DFT results

crystal & space group & system & functional & remark & result & experiment \\
\hline
Nb3WNi4Si4 & Pm & - & GGA-PBEsol & - & min. Nb–1NN distance 2.613 Å; maximum distance from Nb to its first-shell neighbors 3.364 Å & - \\
rock-salt indium nitride & Fm-3m & - & GGA-PBE & - & ρ 8.260 g/cm³; average nearest-neighbour interatomic distance 2.348 Å; length of lattice vector a 4.697 Å; average of the 6 shortest interatomic distances from the In site 2.348 Å & InN (hexagonal, P63mc): density = 6.88 g/cm³ (298 K) \\
PbTiS3 & Pm-3m & at 6 GPa & GGA-PBEsol & - & volume per atom 19.6 A^3/atom & - \\
α-cristobalite-like carbon dioxide & - & - & B3LYP & - & calculated VBM–CBM gap 9.19 eV & - \\
LaRh2InPb & I4mm & - & MACE-MPA-0 (machine-learned potential) & - & volume per atom 23.6 A^3/atom & - \\
Mn2FeTe3 & R-3c & - & GGA-PBEsol & - & calculated VBM–CBM gap 0.00 eV & - \\
HfSnS2Se2 & P3m1 & ε_biax = -4.5% in the (0001) plane, all other strains zero & PBEsol0 & - & calculated direct gap E_g,dir 2.425 eV & - \\
alpha-silicon nitride & - & (0001) in-plane biaxial strain of -2.4% & GFN1-xTB (tight binding) & - & total energy per atom referenced to zero strain 14.58 meV atom⁻¹; average in-plane stress (tensile positive) -8.587 GPa & - \\
BaHgPbSe3 & P-6 & at 4 GPa & HSE06+D3(BJ) & - & calculated VBM–CBM gap 0.00 eV & - \\
4H-silicon carbide & - & ε_biax = -4.5% in the (0001) plane, all other strains zero & GW (G0W0@PBEsol) & - & calculated VBM–CBM gap 2.77 eV & unstrained SiC (4H, P63mc): band gap = 3.2 eV (298 K) \\
Cd3Hg2S3Se2 & R3m & (0001) in-plane biaxial strain of -1.5% & Stillinger-Weber (force field) & without LO-TO splitting & highest-frequency Γ mode without LO–TO splitting 374 cm-1 & - \\
KScZr2O6 & Pmm2 & at 6 GPa & vdW-DF2 & doubtful & directionally averaged hole effective mass (harmonic mean) 2.157 m0 & - \\